With HSE, we obtain for a neutral Bi-on-Ag antisite in SrAg2BiF8 (space group P-1) (36-atom cell, from the pure elements) (remark: doubtful: it includes the strain energy of another functional's geometry) an E_f of -6.5 eV.
Calculations on a neutral Ca vacancy (20-fold site) in Ca3Pt6B2Si (space group C2/m) (36-atom cell, from the pure elements) with MACE-MPA-0 (machine-learned potential) yield an E_f of 2.0 eV.
With DFT-LDA, we obtain for a neutral Al vacancy (site 1 of 2) in Ag-Al compound Ag2Al (space group Cm) (36-atom cell, Al-rich) (remark: doubtful: it includes the strain energy of another functional's geometry) an E_f of 1.5 eV.
With HSE, we obtain for a neutral N interstitial in Pd5AuCu2 (space group I4/mmm) (32-atom cell, from the pure elements) (remark: doubtful: it includes the strain energy of another functional's geometry) an E_f of 2.2 eV.
Calculations on a neutral Ga-on-Al antisite (site 3 of 3) in Ga5Al3AsSb7 (space group Pmm2) (32-atom cell, from the pure elements) with HSE (remark: doubtful: it includes the strain energy of another functional's geometry) yield an E_f of 0.2 eV.
With GGA-PBEsol, we obtain for neutral H at an interstitial site in Ta-Au compound TaAu4 (space group C2/m) (30-atom cell, Au-rich) an E_f of 0.8 eV.
Calculations on a neutral Ca vacancy in calcium lanthanum silver selenide (CaLaAgSe3) (space group P21/m) (24-atom cell, from the pure elements) with optB88-vdW yield an E_f of 5.6 eV.
Calculations on a neutral Se vacancy (next to 3 Ba, 2 Pb and 1 Sr) in barium strontium lead selenide (Ba2SrPbSe4) (space group P2/m) (32-atom cell, from the pure elements) with r²SCAN yield an E_f of 4.0 eV.
With PET-OMat-S (machine-learned potential), we obtain for a neutral Au vacancy in Ba-Pd-Au-Al compound Ba2PdAuAl4 (space group Amm2) (32-atom cell, from the pure elements) an E_f of 2.2 eV.
Calculations on a neutral Pd self-interstitial in palladium sulfide (Pd3S4) (space group Fd-3m) (56-atom cell, S-rich) with GGA-PBEsol (remark: doubtful) yield an E_f of 1.5 eV.
Calculations on neutral B at an interstitial site in Ba-Mg-Ga compound BaMgGa3 (space group I-4m2) (25-atom cell, from the pure elements) with WC (remark: doubtful: it includes the strain energy of another functional's geometry) yield an E_f of 2.1 eV.
With GAM, we obtain for a neutral P vacancy (5-fold site) in scandium rhodium phosphide (Sc3Rh7P4) (space group C2/m) (28-atom cell, from the pure elements) (remark: doubtful: it includes the strain energy of another functional's geometry) an E_f of 3.0 eV.
Calculations on a neutral Au vacancy in Nb-Au compound NbAu2 (space group I4/mmm) (27-atom cell, Nb-rich) with OFR2 (remark: doubtful: it includes the strain energy of another functional's geometry) yield an E_f of 1.6 eV.
With r²SCAN, we obtain for a neutral S vacancy (next to 3 In and 1 Sn) in manganese tin indium sulfide (MnSnIn4S8) (space group R3m) (28-atom cell, from the pure elements) (remark: not the ground state; doubtful) an E_f of 2.0 eV.
With optPBE-vdW, we obtain for a neutral Nb-on-Hf antisite in Hf2NbAl (space group P4/mmm) (32-atom cell, from the pure elements) (remark: doubtful: it includes the strain energy of another functional's geometry) an E_f of 0.0 eV.
Calculations on a neutral Pd vacancy in CoPdSi4 (space group R-3m) (24-atom cell, from the pure elements) with SevenNet-l3i5 (machine-learned potential) yield an E_f of 2.0 eV.